With PBEsol, we obtain for cubic antiperovskite Ni3ZnN a density of electronic states g(E) within roughly 0.2 eV on either side of the Fermi level of 0.680 states/eV per atom.

With LDA (VWN), we obtain for NaTl-type lithium aluminide a density of electronic states g(E) within roughly 0.2 eV on either side of the Fermi level of 0.177 states/eV per atom and a mean carrier speed at the Fermi energy of 5.478 10⁵ m/s.

With PBE, we obtain for Mg4CePtAg2 in R-3m (uniaxial [11-20] strain of -1.5%) a density of electronic states g(E) within roughly 0.2 eV on either side of the Fermi level of 1.551 states/eV per atom, a spin polarization near E_F of 63.50 % and a highest spin moment of any atom of 0.901 Bohr magnetons.

With PBEsol, we obtain for NbTaMo2 in Fm-3m ((001) biaxial strain, ε = -2%) a density of electronic states g(E) within roughly 0.2 eV on either side of the Fermi level of 0.569 states/eV per atom, a strain energy E_s of 19.42 meV/atom and a mean in-plane stress σ_∥ (positive = tensile) of -9.226 GPa.

With PW91, we obtain for NaNbO2 in R-3m a density of electronic states g(E) within roughly 0.2 eV on either side of the Fermi level of 0.356 states/eV per atom.

With PBEsol, we obtain for Si5C3 in Cm (-2.4% biaxial strain in the (001) plane) a density of electronic states g(E) within roughly 0.2 eV on either side of the Fermi level of 0.124 states/eV per atom, a strain energy E_s of 12.84 meV/atom and a mean in-plane stress σ_∥ (positive = tensile) of -6.468 GPa.

With PBEsol, we obtain for LiZn2 in P6/mmm a density of electronic states g(E) within roughly 0.2 eV on either side of the Fermi level of 0.262 states/eV per atom, a mean carrier speed at the Fermi energy of 9.932 10⁵ m/s, a G_H of 32.75 GPa, a polycrystalline Young's modulus (Hill) of 82.70 GPa, a single-crystal elastic constant C11 of 134.9 GPa and a single-crystal elastic constant C12 of 40.22 GPa.

Calculations on Zn2CrGe2 in Imm2 with WC yield a density of electronic states g(E) within roughly 0.2 eV on either side of the Fermi level of 0.380 states/eV per atom, a spin polarization near E_F of -21.07 % and a highest spin moment of any atom of 1.965 Bohr magnetons.

Calculations on Ni3GaN in Pm-3m (using the Mn3GaN cell parameters) with LDA yield a density of electronic states g(E) within roughly 0.2 eV on either side of the Fermi level of 0.363 states/eV per atom and a highest spin moment of any atom of 0.000 Bohr magnetons.

With PBE, we obtain for Pt2Si3 in P63/mmc a density of electronic states g(E) within roughly 0.2 eV on either side of the Fermi level of 0.289 states/eV per atom.

Calculations on BiCu2PS2 in I4/mmm with rSCAN yield a density of electronic states g(E) within roughly 0.2 eV on either side of the Fermi level of 0.685 states/eV per atom.

With LDA, we obtain for Cu2PbSnS5 in P3m1 a density of electronic states g(E) within roughly 0.2 eV on either side of the Fermi level of 0.630 states/eV per atom.

With rSCAN, we obtain for Ti2PSn in P63/mmc (using the Ti2BSn cell parameters) a density of electronic states g(E) within roughly 0.2 eV on either side of the Fermi level of 0.620 states/eV per atom.

Calculations on ZrVTi2Si4 in Cmmm with revPBE yield a density of electronic states g(E) within roughly 0.2 eV on either side of the Fermi level of 0.610 states/eV per atom.

With PBE, we obtain for Ni2AgSn in Fm-3m (on the lattice of Ni2MnSn) a density of electronic states g(E) within roughly 0.2 eV on either side of the Fermi level of 0.530 states/eV per atom, a mean carrier speed at the Fermi energy of 6.546 10⁵ m/s, a highest spin moment of any atom of 0.000 Bohr magnetons, a direction-averaged Drude plasma frequency of 6.759 eV and a ρ × λ (directional average) of 7.377 10⁻¹⁶ Ω m².

With PBEsol, we obtain for PdNiSi in P-62m (uniaxial [0001] strain of +4.5%) a density of electronic states g(E) within roughly 0.2 eV on either side of the Fermi level of 0.271 states/eV per atom and a uniaxial stress (tension positive) of 3.724 GPa.

Calculations on In2Cu3Sn2 in C2/m with AM05 (remark: doubtful) yield a density of electronic states g(E) within roughly 0.2 eV on either side of the Fermi level of 0.371 states/eV per atom.

With r2SCAN+rVV10, we obtain for NbCo2 in Fd-3m a density of electronic states g(E) within roughly 0.2 eV on either side of the Fermi level of 1.457 states/eV per atom, a polycrystalline Poisson's ratio ν (Hill average) of 0.282, a longitudinal acoustic velocity (polycrystalline average) of 6.804 km s⁻¹, a polycrystalline transverse sound velocity of 3.747 km s⁻¹ and a Debye temperature from elastic constants of 538.8 K. Experimentally, it has a Debye temperature of 495 K (MgCu2 type, calorimetric, extrapolated to 0 K).

With LDA+SOC, we obtain for RuSi2 in Fm-3m (using the CoSi2 cell parameters) a density of electronic states g(E) within roughly 0.2 eV on either side of the Fermi level of 0.581 states/eV per atom and a mean carrier speed at the Fermi energy of 6.487 10⁵ m/s.

With LDA, we obtain for Nb2S3Se in P3m1 a density of electronic states g(E) within roughly 0.2 eV on either side of the Fermi level of 0.885 states/eV per atom.

Calculations on EuFe2PAs in I4mm (uniaxial [100] strain of -0.8%) with PBE (remark: doubtful) yield a density of electronic states g(E) within roughly 0.2 eV on either side of the Fermi level of 0.876 states/eV per atom and a spin polarization near E_F of 40.29 %.

With r2SCAN, we obtain for Fe2CoPd in P4/mmm ((001) biaxial strain, ε = -4.5%) a density of electronic states g(E) within roughly 0.2 eV on either side of the Fermi level of 0.596 states/eV per atom, a mean carrier speed at the Fermi energy of 4.227 10⁵ m/s, a spin polarization near E_F of -56.01 % and a highest spin moment of any atom of 3.124 Bohr magnetons.

Calculations on HfCoNi2Si4 in Pm with PBEsol yield a density of electronic states g(E) within roughly 0.2 eV on either side of the Fermi level of 0.457 states/eV per atom.

With LDA, we obtain for ScVSe2Te2 in P-6m2 (+2% biaxial strain in the (0001) plane, other dimensions held) a density of electronic states g(E) within roughly 0.2 eV on either side of the Fermi level of 0.590 states/eV per atom, a spin polarization near E_F of -24.89 % and a highest spin moment of any atom of 1.050 Bohr magnetons.

Calculations on η-AuSn4 in Ccce (+1% biaxial strain in the (001) plane) with PBEsol+D3(BJ) yield a density of electronic states g(E) within roughly 0.2 eV on either side of the Fermi level of 0.467 states/eV per atom.

With PBEsol, we obtain for LuYOsAu in F-43m a density of electronic states g(E) within roughly 0.2 eV on either side of the Fermi level of 0.481 states/eV per atom and a mean carrier speed at the Fermi energy of 6.823 10⁵ m/s.

Calculations on hcp yttrium in P63/mmc (uniaxial [11-20] strain of +0.75%) with LDA yield a density of electronic states g(E) within roughly 0.2 eV on either side of the Fermi level of 1.894 states/eV per atom, a mean carrier speed at the Fermi energy of 2.631 10⁵ m/s, a strain energy E_s of 0.340 meV/atom and a uniaxial stress (tension positive) of 0.484 GPa.

With MS2, we obtain for beta-Sn in I41/amd (-1.6% uniaxial strain along [110]) a density of electronic states g(E) within roughly 0.2 eV on either side of the Fermi level of 0.489 states/eV per atom and a mean carrier speed at the Fermi energy of 12.57 10⁵ m/s.

Calculations on AgCo2Al6 in P4/mmm (at p = 4 GPa) with r2SCAN yield a density of electronic states g(E) within roughly 0.2 eV on either side of the Fermi level of 0.564 states/eV per atom.

With AM05, we obtain for TiMo7 in P2/m (shear strain of +3.6% between the [100] and [010] directions) a density of electronic states g(E) within roughly 0.2 eV on either side of the Fermi level of 0.535 states/eV per atom, a strain energy E_s of 8.234 meV/atom and a tangential stress of 4.649 GPa.

Calculations on YSn3 in Fm-3m (at p = 2 GPa) with PBEsol yield a density of electronic states g(E) within roughly 0.2 eV on either side of the Fermi level of 0.702 states/eV per atom.

With LDA, we obtain for CdSnS3 in R32 (remark: doubtful: the k-mesh, or the interpolation on it, may be too coarse) a density of electronic states g(E) within roughly 0.2 eV on either side of the Fermi level of 0.026 states/eV per atom.